{"formula": "Cl|Si1Ge1|F at −3% strain with 20×10¹² holes per cm²", "xc": "LDA (charged gate)", "bandgap Stark shift [meV]": -58}